We ran HSE06-D3(BJ)//r2SCAN+rVV10 on the etch step HBr(g) → Br (on 1 Zr) + H (on 1 O) (HBr splitting its H-Br bond, starting over Zr and O) on hydroxylated monoclinic ZrO2(-111), with 4.5 bridging OH per nm² (A$_{cell}$ = 1.33 nm²) (remark: not checked against measurements) and found that its reaction energy (from the separated reactants to the product) is -1.86 eV.